Calculated properties

When HfTiGe2O8 (Immm) is calculated with PBE+U, the mean electronic relative permittivity is 5.224 and the long-wavelength refractive index (mean over directions) is 2.286.
We ran PET-OMAD-S (machine-learned potential) on the (101) BeTa2 surface (I4/mcm) (thickness t = 7.5 Å) and found that its surface energy is 3.0 J/m2.